When 1T-ZrSe2 (P-3m1) is calculated with r²SCAN+rVV10, harmonic (remark: without LO-TO splitting), the highest zone-center phonon is 251 cm-1.